According to LAK on r2SCAN geometries, an O atom (bonded to 2 In and 2 Zn; 2.39 Å from the defect) at an O vacancy with one H 4.2 Å away (charge +1; as H on metal; the missing O was bonded to 3 In and 1 Zn; the metals nearest to the vacant site are In at 2.0 Å, In at 2.3 Å, In at 2.5 Å, Zn at 2.6 Å and Zn at 2.6 Å) in indium zinc oxide (amorphous, 1 In per 1 Zn) (remark: such values missed their lab check; a learned potential made the glass) has an oxygen-17 quadrupolar coupling C_Q of 1.15 MHz. At the LAK on r2SCAN geometries level, an O atom (bonded to 1 Ga and 2 Zn; 3.89 Å from the defect) at an O vacancy (charge 0; the missing O was bonded to 1 In, 1 Ga and 1 Zn; nearest metals In at 2.3 Å, Zn at 2.3 Å, Ga at 2.6 Å, Ga at 2.6 Å and Zn at 3.2 Å) in amorphous In-Ga-Zn-O (In:Ga:Zn = 1:4:1) (remark: such values missed their lab check; a learned potential made the glass; it may ionize in a larger cell; includes a lasting rearrangement of the glass) shows an oxygen-17 quadrupolar coupling C_Q of -4.29 MHz. According to LAK on r2SCAN geometries, an O atom (bonded to 2 Ga and 1 Zn; 3.81 Å from the defect) at interstitial H (charge -1; as a hydroxyl; nearest metals Ga at 2.3 Å, Zn at 2.5 Å, Ga at 2.7 Å, Zn at 2.8 Å and Ga at 2.9 Å) in gallium zinc oxide (amorphous, 2 Ga per 1 Zn) (remark: such values missed their lab check; a learned potential made the glass; metals trap two of the electrons) has an oxygen-17 quadrupolar coupling C_Q of 4.61 MHz. According to LAK on r2SCAN geometries, an O atom (bonded to 2 Ga and 1 Zn; 2.89 Å from the defect) at an O vacancy (charge 0; the missing O was bonded to 2 Ga and 1 Zn; nearest metals Ga at 1.5 Å, Ga at 1.7 Å, Ga at 3.5 Å, Ga at 3.6 Å and Zn at 3.6 Å) in gallium zinc oxide (amorphous, 1 Ga per 1 Zn) (remark: such values missed their lab check; a learned potential made the glass; includes a lasting rearrangement of the glass) has an oxygen-17 quadrupolar coupling C_Q of 4.51 MHz. According to HSE06 on r2SCAN geometries, an O atom (bonded to 3 In and 1 Zn; 2.90 Å from the defect) at interstitial H (charge +1; as a hydroxyl; nearest metals In at 2.6 Å, In at 2.6 Å, In at 2.6 Å, In at 2.8 Å and Zn at 2.8 Å) in indium zinc oxide (amorphous, 5 In per 1 Zn) (remark: such values missed their lab check; a learned potential made the glass; includes a lasting rearrangement of the glass) has an oxygen-17 quadrupolar coupling C_Q of 2.68 MHz. At the r2SCAN with semicore states level, an O atom (bonded to 2 Ga at 1.77 to 1.80 Å) in gallium zinc oxide (amorphous, 5 Ga per 1 Zn) (defect-free, quenched sample 7) (remark: such values missed their lab check; a learned potential made the glass) shows an oxygen-17 quadrupolar coupling C_Q of -4.82 MHz. At the HSE06 on r2SCAN geometries level, an O atom (bonded to 2 Ga and 1 Zn; 3.05 Å from the defect) at an O vacancy (charge 0; the missing O was bonded to 1 Ga and 3 Zn; nearest metals Ga at 1.4 Å, Zn at 1.7 Å, Zn at 1.8 Å, Zn at 2.5 Å and Zn at 3.5 Å) in amorphous In-Ga-Zn-O (In:Ga:Zn = 1:3:6) (remark: such values missed their lab check; a learned potential made the glass) shows an oxygen-17 quadrupolar coupling C_Q of 4.23 MHz. According to r2SCAN with semicore states, an O atom (bonded to 3 In and 1 Ga at 1.96 to 2.28 Å) in indium gallium oxide (amorphous, 2 In per 1 Ga) (defect-free, quenched sample 4) (remark: such values missed their lab check; a learned potential made the glass) has an oxygen-17 quadrupolar coupling C_Q of -2.16 MHz.